First-principles data

compound; functional; energy referenced to the starting point [eV]
Si: silicon with 1 O and 1 H added, and 1 Si removed, in charge state −1, structure 40559c; PBEsol; -0.64